Calculated properties

We ran r2SCAN on HSE06 geometries on a N_Si center in beta-silicon nitride (charge -2, spin 1/2, about C1 symmetry, nucleus: N with 2 Si at 1.61 to 1.62 Å, 2.58 Å from the atom with the most spin) and found that its C_Q(¹⁴N) is 0.91 MHz and its integrated spin magnetization in the atom's Voronoi volume is 0.031 electrons. We ran r2SCAN on HSE06 geometries on a vacancy of N in wurtzite AlN in P63mc (charge 0, spin 1/2, about Cs symmetry, nucleus: N with 4 Al at 1.88 to 1.89 Å, 1.88 Å from the atom with the most spin) and found that its C_Q(¹⁴N) is -0.09 MHz and its integrated spin magnetization in the atom's Voronoi volume is 0.061 electrons. When Fe on Ga's site next to a vacancy of N in wurtzite GaN in P63mc (charge +1, spin 5/2, about Cs symmetry, nucleus: N with 1 Fe at 1.94 Å and 3 Ga at 1.95 to 1.96 Å, 1.94 Å from the atom with the most spin) is calculated with r2SCAN on HSE06 geometries, the C_Q(¹⁴N) is -0.54 MHz and the integrated spin magnetization in the atom's Voronoi volume is 0.194 electrons.